Simulation summary

* SOF₂ [#19]: HSE06 calculated band gap 6.67 eV